DFT results

Compound, Symmetry, Case, Functional, Remark, Result
"indium zinc oxide (amorphous, 1 In per 2 Zn)", -, "Zn atom (bonded to 4 O; 2.53 Å from the defect) at an O vacancy (charge +2; the missing O was bonded to 5 Zn; nearest metals Zn at 2.0 Å, Zn at 2.1 Å, Zn at 2.1 Å, Zn at 2.5 Å and Zn at 2.5 Å)", r2SCAN, "such values missed their lab check; a learned potential made the glass; includes a lasting rearrangement of the glass; the sign means little, as η is near 1", zinc-67 quadrupolar coupling C_Q 30.1 MHz; quadrupolar asymmetry 0.96
gallium nitride (GaN), "F-43m, cubic", "cleavage along the (110) plane, cut between atomic planes 1.59 Å apart, with Ga and N outermost on both sides", r2SCAN, on a k-mesh that may miss the band edges, calculated bandgap at a rigid opening displacement of 0.15 Å 2.05 eV; calculated bandgap at a rigid opening displacement of 0.3 Å 1.97 eV; calculated bandgap at a rigid opening displacement of 0.45 Å 1.88 eV; calculated bandgap at a rigid opening displacement of 0.52 Å 1.83 eV; calculated bandgap at a rigid opening displacement of 0.6 Å 1.78 eV; calculated bandgap at a rigid opening displacement of 0.8 Å 1.67 eV
HfO2/SiO2 on (001) Si0.5Ge0.5 coherently strained to silicon, -, Hf atom (bonded to 5 O at 1.96 to 2.18 Å; 0.7 Å into the amorphous SiO2 from the SiO2/HfO2 interface nearest the channel's upper face) in a stack, HSE06, one small model of the interface; the alloy is an ordered stand-in, "hafnium partial atomic charge (IAO scheme, ground state) 1.69 e"
van der Waals bilayer of monolayer H-MoTe2 on polar monolayer Ga2S3 in the α-In2Se3 structure, -, "1×1 on 1×1 cells, the polar layer strained to fit, as the polar layer's dipole switches from away from H-MoTe2 to toward it", rev-vdW-DF2, not checked against measurements; sensitive to the choice of valence shells, ΔE per unit area 1.93 meV/Å²
Al2SbAs, P-4m2, "interstitial Na, an ordered alloy, with the pure elements as reservoirs", HSE06, a lower state may be missing; not checked against measurements, formation energy ΔE_f with the Fermi level at the center of the bandgap 0.28 eV; defect charge state q (E_F at midgap) 1 e; charge-state +1 formation energy (E_F at the VB maximum) -0.40 eV
(-111)-oriented HfF4 surface, -, "reaction Hf(OCH3)* + F* + Si(CH3)3(OCH3)(g) → Hf(OCH3)2* + SiF(CH3)3(g) at a top Hf atom (originally bonded to 6 F), 1.78 nm² cell", rev-vdW-DF2//r2SCAN+rVV10, not checked against measurements; a state may be metastable, ΔE of ligand uptake -0.28 eV
m-hafnia, -, "missing O atom neighboring substitutional Ba on the Hf site (VO–BaHf), on the O site with 3 Hf neighbours at a mean 2.08 Å, net spin 1 μB at charge +1 and 0 μB at charge 0", HISS, one charge is never the lowest (negative U); such values missed their lab check, "relaxation energy in charge state +1, from the equilibrium geometry of charge state 0 1.31 eV; Huang–Rhys factor in charge state +1, starting from the geometry of charge state 0 36; effective harmonic phonon energy of the q = +1 potential energy curve in the +1/0 configuration coordinate diagram 32 meV; relaxation energy in charge state 0, from the equilibrium geometry of charge state +1 1.47 eV; Huang–Rhys factor in charge state 0, starting from the geometry of charge state +1 38; effective harmonic phonon energy of the q = 0 potential energy curve in the +1/0 configuration coordinate diagram 34 meV"
gaseous CoCp(NMe3), -, name: (cyclopentadienyl)(trimethylamine)cobalt, PBE0-D3(BJ)//ωB97X-D3(BJ), not checked against measurements; the ion is at best metastable, VDE of the anionic complex of weakly interacting fragments 0.96 eV